DFT results

At the LAK level, Rh4BiP3S4 [P1] (P1 order with 42% unlike pairs) (remark: doubtful: it includes the strain energy of another functional's geometry) shows a ΔE relative to the R3 configuration of -7.465 meV/atom. According to DFT-LDA, ZrTiSnS6 [R-3] (R-3 order with 0% unlike pairs) (remark: doubtful: it includes the strain energy of another functional's geometry) has a ΔE relative to the R3 configuration of -5.154 meV/atom.